| formula | symmetry | system | theory | remark | result |
|---|---|---|---|---|---|
| hydroxylated m-ZrO₂(-111) with 4.5 × 10¹⁴ bridging OH/cm² | - | H2 adsorbed on a full inhibitor layer of bis(dimethylamino)dimethylsilane (bound by SiMe2(NMe2)2 + H* → SiC4H12N* + C2H7N; 2.3 per nm²), 1.33 nm² cell, gas at 10 Pa | transition-state theory on rev-vdW-DF2//r2SCAN+rVV10 | r2SCAN+rVV10 missed its lab check on layers' densities and losses | log10(θ) at adsorption-desorption equilibrium for the intact molecule, 250 °C, reactions ignored -9.5 |
| a shorted capacitor of tetragonal (P4mm) BaTiO3 (001) between Pt(001) electrodes | - | 17 cation planes thick, ending in BaO, at -3% biaxial strain, fcc Pt strained to fit the film, single domain | r2SCAN+rVV10 | not checked against measurements | lowest eigenvalue of the in-plane strain tensor of the electrode matched to the film (tension positive) -2.3 %; highest eigenvalue of the in-plane strain tensor of the electrode matched to the film (tension positive) -2.3 % |
| HfO₂ in the tetragonal P42/nmc structure with Gd replacing 6.25% of the cations, charge-balanced by vacancies on 1.56% of the O sites | - | clamped to the polar phase's (111) plane at +2% biaxial strain, in its own lowest orientation, one quasi-random Hf30Gd2O63 cell | DFT (LDA) | the same calculation in r2SCAN+rVV10 missed its lab check; the tetragonal cell is distorted, and is tetragonal only on average | mean static dielectric constant at fixed strain 26.2; clamped out-of-plane static dielectric constant, with the fourfold axis tilted about 55° from the normal 23.3; minimum principal value of the static relative permittivity tensor at fixed strain 20.2; intermediate principal clamped static permittivity ε^S 26.9; maximum principal value of the clamped static dielectric tensor (constant strain) 31.5 |
| bare monoclinic HfO2(-111) | - | Xe atom (bonded to Hf of the surface) of reacted XeF2 (split into Xe (on Hf) and 2 × F (on Hf)), coverage 0.76 per nm² | r2SCAN ΔSCF on r2SCAN+rVV10 geometries | its lab check passed, but had no case like this; other products may be lower | EB(Xe 3d5/2) (adsorbate-free surface E_vac = 0, calibrated to one experimental line) 675.82 eV |
| Al₀.₇₅Sc₀.₂₅N in the flat-layer P6_3/mmc-type hexagonal structure (planarity imposed), 16.7% of cation sites occupied by Gd | - | stress-free, one quasi-random Al28Sc12Gd8N48 cell | HSE06 on r2SCAN+rVV10 geometries | this method missed its lab check; 4f levels left out | calculated electronic band gap (counting any defect levels) 2.29 eV |
| a-InGaZnO₄ at a low density of 4.75 g/cm³ | - | O atom (bonded to 2 In and 1 Ga; to 3 In and 1 Ga without the defect; 2.60 Å from the defect) at an O vacancy (charge +2; the missing O was bonded to 1 In, 1 Ga and 1 Zn; nearest metals Ga at 2.1 Å, In at 2.5 Å, Zn at 2.5 Å, In at 3.3 Å and Ga at 3.4 Å) | HSE06 on r2SCAN geometries | such values missed their lab check; a learned potential made the glass | electric quadrupole coupling constant C_Q of the O-17 nucleus 5.77 MHz |
| reaction Co(tmeda)Cl2* + SiI3* → Co(tmeda)Cl* + SiClI3* on Si-terminated CoSi2(111) | - | tmeda: tetramethylethylenediamine | harmonic transition-state theory on RPBE//rev-vdW-DF2 | close to its periodic image, so may depend on the cell's size; the path may rise further; the barrier may be far too high, as the path may not begin at the reactant's lowest pose; only an estimate, as no saddle converged | common logarithm of the rate constant of the forward reaction in s⁻¹ per site, at 200 °C and unit coverages -12.1; common logarithm of the rate constant of the forward reaction in s⁻¹ per site, at 300 °C and unit coverages -8.0; common logarithm of the rate constant of the forward reaction in s⁻¹ per site, at 400 °C and unit coverages -5.2; log10(k_rev/s⁻¹) at 300 °C, per site at unit coverages -3.4 |
| one Ga atom on free-standing monolayer 1H-WS2 with one S vacancy in the upper face | - | where it lands from below | r2SCAN+rVV10 | - | Bader charge of Ga 0.67 e; Hirshfeld magnetic moment of Ga 0.01 μB; total magnetisation 1 μB; d_min(Ga–S) 2.63 Å; d_min(Ga–W) 3.42 Å |
| NH2 adsorbed on β-Si3N4(0001) with 6.0 NH2 and 6.0 NH per nm² | - | coverage 0.67 per nm², intact | rev-vdW-DF2//r2SCAN+rVV10 | not checked against measurements | binding energy to the surface (negative if bound) -0.33 eV |
| ZrHfO₄ | Pc | V_{Zr}–V_{O} pair, an ordered alloy, in its lowest form at each charge | DFT-HSE06 | not checked against measurements | Ω_rel for q = -3 with EF at the valence-band maximum 6.7 Å^3; relaxation volume at charge -3, Fermi level at the bottom of the conduction band 1.5 Å^3 |
| bare tungsten(110) | - | reaction Mo(CO)6 → Mo(CO)5* + CO* at a full inhibitor layer of CF3COOH (bound by CF3COOH → C2OF3* + O* + ½ H2; 3.4 per nm²), 1.48 nm² cell, gas at 10 Pa | transition-state theory on rev-vdW-DF2//r2SCAN+rVV10 | not checked against measurements; a higher saddle may lie on the way; the inhibitors move aside, over an unknown barrier; with estimated vibrations | log10 of the forward turnover frequency in s⁻¹ at 250 °C, neglecting the reverse reaction -0.5 |
| zinc-blende GeSi | F-43m | Ca_{Si} defect, ordered model, charge -2, Ca relaxed off the site, no free-carrier scattering | r2SCAN + T-matrix and Boltzmann transport | this method missed its lab check on dopants that give free carriers; the real, disordered material conducts heat much less well | lattice thermal conductivity κL (300 K, 1e17 defects/cm³) 126 W m-1 K-1; phonon thermal conductivity at room temperature and a defect density of 1 × 10¹⁸ cm⁻³ 113 W m-1 K-1; phonon thermal conductivity at room temperature and a defect density of 1 × 10¹⁹ cm⁻³ 75.3 W m-1 K-1; lattice thermal conductivity at room temperature for a defect concentration of 1 × 10²⁰ cm⁻³ 32.0 W m-1 K-1 |